Calculated properties

CoCl2, sheet, +3.6% biaxial strain in its plane
functional: RPBE
net spin moment: 1.00 μB/atom

PdPtFe₂ (Pmm2, no. 25), in the unit cell of Fe₂PtNi
functional: GGA-PBEsol
net spin moment: 1.52 μB/atom

Co2AsBr (P3m1), at 4 GPa
functional: r²SCAN
net spin moment: 0.30 μB/atom

V₃KF₁₀ (P6₃mc, no. 186)
functional: PBE+U
net spin moment: 0.43 μB/atom